First-principles data

According to GGA-PBEsol, AlMoNiTa in F-43m has an average volume per atom of 14 Å3/atom. According to TASK, ordered Ga0.2Al0.8As0.2Sb0.8 in Imm2 (at 1 GPa) has a reciprocal of the direction-averaged inverse hole effective mass of 0.225 m0. According to GGA-PBEsol, CrSi2 in P4/mmm (remark: not the ground state) has a net magnetization of 0.5 μB/atom. According to rev-vdW-DF2, Ge7SiC8 in R3m (at 0.5 GPa) has a calculated band gap Eg of 0.0 eV. At the GGA-PBEsol level, C3GeSi4 in Pm ([100], [010] shear strain component = +1.2%) shows a density of electronic states g(E) within roughly 0.2 eV on either side of the Fermi level of 0.134 states/eV per atom, a strain-induced change in total energy of 0.556 meV/atom and a shear component of the stress tensor of 1.180 GPa. According to PBEsol+D3, PbZn3S2Se2 in Cmm2 has a calculated minimum direct band gap of 1.542 eV. According to r2SCAN+rVV10, C4H10N4O2 in P-1 has a calculated band gap Eg of 5.3 eV. According to rSCAN, In2Al4N3Sb3 in P3m1 has a density of electronic states g(E) within roughly 0.4 eV on either side of the Fermi level of 0.327 states/eV per atom. At the r²SCAN level, ordered Mg0.5Zn0.25Cd0.25O in C2/m shows a mean distance d_avg of the 6 nearest atoms from the Cd site of 2.296 angstrom. When Kr (solid, Fm-3m) at ambient pressure is measured, the band gap is 11.6 eV (single crystal). According to HISS, Kr in Fm-3m (at 6 GPa) has a calculated minimum direct band gap of 9.767 eV and a reciprocal of the direction-averaged inverse hole effective mass of 0.998 m0. At the HSE06+D3 level, O2SSeTe2 in Pm (biaxially strained by -1% in the (001) plane) shows an average volume per atom of 20 Å3/atom. According to GGA-PBEsol, Co3Cu in P-6m2 (+1.6% biaxial strain in the (0001) plane) has an ε⊥ (normal to the (0001) plane) of -1.022 %. According to SevenNet-0 (machine-learned potential), Hf3Ta2C3N2 in I4/mmm has a C44 of 89.93 GPa, a Poisson's ratio (Voigt–Reuss–Hill average) of 0.306, a longitudinal wave speed cL in a polycrystal of 5.732 km s⁻¹, a shear sound speed (polycrystalline) of 3.031 km s⁻¹ and a Debye characteristic temperature from elastic data of 444.4 K. At the r²SCAN level, Sc3GaN4 in P-6m2 shows a lowest optical phonon frequency at Γ (imaginary shown as negative) of 146.4 cm-1. At the r²SCAN level, Hf3OSi in Cmcm (using the Ti3SiO cell parameters) shows a calculated band gap Eg of 0.0 eV. At the GGA-PBEsol level, Ge2HfO8Si in C2/m (C2/m configuration, 33% heteroatomic pairs) shows a total energy minus that of the C2/m configuration in which 67% of pairs are unlike of 36.70 meV/atom.